Compound; Space group; Case; Method; Cell volume per atom [A^3/atom]
BeZn4S5; I-4m2; +1.2% biaxial strain in the (001) plane; r2SCAN; 18.7
Ag8Al; I4/mmm; +1.5% biaxial strain in the (110) plane; r2SCAN; 17.2
BeCd4S2Te3; R3m; -; LDA+U; 26.8
ordered Ba0.75Sr0.25O; Cmmm; -; r2SCAN; 20.3